Simulation summary

rhombohedral double perovskite Ba2BiTaO6, -1% biaxial strain in the (0001) plane by DFT (PBE) → hole effective mass mh* harmonically averaged over directions 0.412 m0, strain energy Es 2.340 meV per atom, mean in-plane stress σ∥ (positive = tensile) -2.153 GPa
ordered Ga0.5Al0.5N (space group P3m1), +2% uniaxial strain along [11-20] by DFT (PBEsol) → static k value 9.6
InSbS3 (space group C2/m) by HSE06@PBE → calculated Eg^dir 1.941 eV
Na4AsBr (space group I4/mmm) by DFT (PBE) → lattice constant a 6.684 Å, lattice constant c 7.792 Å, density ρ 2.355 g/cm3, average nearest-neighbor distance 3.062 Å, shortest As–X distance (X in the first shell) 3.062 Å, distance from As to its farthest first-shell neighbor 3.062 Å
MnFe3 (space group C2/m), +1% biaxial strain in the (001) plane by DFT (PBE) (remark: doubtful) → atomic volume 11.2 Å3/atom
CoAu2AgSn4 (space group P2/m) by DFT (PBEsol) → electronic density of states near the Fermi level (within about 0.2 eV) 0.535 states/eV per atom, spin polarization near the Fermi level -6.27 %, largest on-site spin moment 0.324 μB
YPdInO4 (space group I4mm) by MACE-MPA-0 (machine-learned potential) → E_f -1.89 eV per atom
PtIr2Al6 (space group Pmmm), +1% biaxial strain in the (001) plane by DFT (PBEsol) → atomic volume 17.3 Å3/atom
ordered SrHf0.5Zr0.5O3 (space group P4/mmm) by DFT (PBEsol) → E_f -3.39 eV per atom
Ag2LiCl2Br (space group P3m1), +1.5% biaxial strain in the (0001) plane by DFT (PBEsol) → lattice constant a 3.904 Å, lattice constant c 9.215 Å, density ρ 5.098 g/cm3, average nearest-neighbor distance 2.691 Å, shortest Cl–X distance (X in the first shell) 2.609 Å, distance from Cl to its farthest first-shell neighbor 2.750 Å
Pd2Ge (space group Pnma) by DFT (PBE) → electronic density of states near the Fermi level (within about 0.4 eV) 0.238 states/eV per atom
IrPtSi2 (space group P21/m), -1.5% biaxial strain in the (001) plane by revTPSS → electronic density of states near the Fermi level (within about 0.2 eV) 0.130 states/eV per atom
calcium hydride (space group Fm-3m) by DFT (PBE) → lowest optical phonon frequency at Γ (imaginary shown as negative) 651.9 cm⁻¹
Li3Ag3Sn2 (space group Pmm2), -4.5% biaxial strain in the (001) plane, other dimensions held by SevenNet-0 (machine-learned potential) → strain energy Es 30.41 meV per atom, mean in-plane stress σ∥ (positive = tensile) -6.767 GPa
Pb2NbTiO6 (space group R3m) by SevenNet-l3i5 (machine-learned potential) → lowest optical phonon frequency at Γ (imaginary shown as negative) -31.11 cm⁻¹
calcium peroxide (space group I4/mmm), on the lattice of SrO2 by GLLB-SC → CBM effective mass 1.27 m0